Crystal  Symmetry  Case  Theory  Remark  Electron affinity χ [eV]  experiment
3R-WS<sub>2</sub>  -  freestanding sheet, 1 layer thick  r2SCAN+rVV10  -  3.85  -
BAs  -  freestanding sheet  PBEsol+D3(BJ)  -  4.22  -
Al<sub>2</sub>PSb  R3m  (11-20)-oriented surface, 14.4 Å thin film  HSE06  -  4.34  -
collapsed tetragonal CaFe<sub>2</sub>As<sub>2</sub>  -  (101)-oriented surface, 3.7 Å thin film  PBE  doubtful  4.37  -
BN  P-6m2  freestanding sheet, 2-layer-thick film  PBE  doubtful  1.40  BN (cubic, F-43m): electron affinity = -0.3 eV
CdCl2  R-3m  sheet, 4 layers  LAK  -  3.94  -
WTe<sub>2</sub>  -  freestanding sheet  PBE  -  3.61  -
ZrTiSn<sub>2</sub>S<sub>8</sub>  -  freestanding sheet  HSE06  -  6.06  -
ZnGa<sub>2</sub>S<sub>4</sub>  -  freestanding sheet  PBE+D3  -  3.70  -
M'-YTaO<sub>4</sub>  P2/c  (010)-oriented surface, 5.5 Å thin film  PBEsol  -  3.08  -
ilmenite CdTiO<sub>3</sub>  -  (10-11)-oriented surface, 13.0 Å thin film  r2SCAN  -  3.14  -
NaSbO2  C2/c  (001) surface, 6.6 Å film  HSE06@PBE  -  2.86  -